DFT results

Neutral interstitial copper (Cuᵢ) in Al₅PAs₂Sb₂ [R3m] (calculated in a cell of 40 atoms) was studied in revM06, where its calculated gap between filled and empty levels equals 0.000 eV.